Computed values

| formula | system | theory | remark | result |
|---|---|---|---|---|
| Mo(110) whose terrace holds 0.9 F atoms per nm² | etch step *MoF5 + *F → MoF6(g) (the Mo is an adatom, and takes F from the terrace), 1.12 nm² cell | r2SCAN+rVV10 | not checked against measurements; the initial surface has a lower form | ΔE to the separated products 5.22 eV; E_rxn to the adsorbed product (lowest-energy configuration found) 1.83 eV |
| splitting of surface-bound BO into adsorbed boron and oxygen atoms on Ru(101̄5) | - | r2SCAN+rVV10//rev-vdW-DF2 | not checked against measurements | ΔE_rxn (species adsorbed separately) 0.38 eV |